DFT results

PET-OMat-S (machine-learned potential) predicts that GdSH (space group #194) has a bulk modulus of 93 GPa.

MS1 predicts that ordered Cd₀.₅Zn₀.₅Se (space group #26) has a formation energy of -0.63 eV per atom.

PBEsol gives WP (tungsten monophosphide) (space group #187) a density of states within about 0.2 eV of the Fermi level of 0.381 states/eV per atom, a mean Fermi velocity of 6.858 10⁵ m/s, a Drude plasma energy (mean over directions) of 6.018 eV, a Drude plasma energy (in the basal plane) of 5.636 eV, a Drude plasma energy (along c) of 6.716 eV and a resistivity times mean free path, ρλ (mean over directions) of 10.28 10⁻¹⁶ Ω m².

MACE-MPA-0 (machine-learned potential) predicts that Mg₂HfO₄ (space group #74) has a volume of 12.0 Å³ per atom.

PBEsol gives Mg₃Ga₂O₆ (space group #160) (remark: doubtful) a lattice thermal conductivity along the c axis at 300 K of 4.065 W/(m K).

r2SCAN0 gives CsMg₄P₃ (space group #123) a theoretical smallest direct gap of 2.885 eV.

MACE-MPA-0 (machine-learned potential) gives Sc₄TiO₈ (space group #12) a bulk modulus of 114 GPa.

r²SCAN gives Ti4C5 (space group I4/m) a lattice constant a of 6.912 Å, a lattice constant c of 4.217 Å, a density of 4.146 g/cm³ and a mean distance to the nearest neighbour of 2.106 Å.